First-principles data

compound	space group	system	method	remark	net moment [μB/atom]
FeNi3S4	P-43m	-	r2SCAN meta-GGA	doubtful	0.03
Hf2Pt2Co2ZnGa	No. 115	at 3 GPa	DFT (PBEsol)	-	0.27